{"compound": "elemental silicon", "system": "C–Sn defect pair (C_i–Sn_Si), charge -1, Cs symmetry, further mode above the host's phonon bands: the only one calculated, largest on a Si with 1 C and 3 Si as neighbours", "method": "r2SCAN meta-GGA", "remark": "the defect has a further local mode, which wasn't calculated", "harmonic wavenumber [cm-1]": 629}
{"compound": "otherwise H-covered Ge(001)-2×1", "system": "band of the antisymmetric deformation of GeH3 bonded to Ge (2 modes per cell) at the reacting site before the step GeH3* → GeH* + H2(g) (at the two atoms of one dimer (Ge-GeH3 and Ge-H)), 2.6 nm² cell", "method": "DFT (PBEsol)", "remark": "not checked against measurements", "infrared intensity (per cell, field normal to the surface) [km/mol]": 0.6}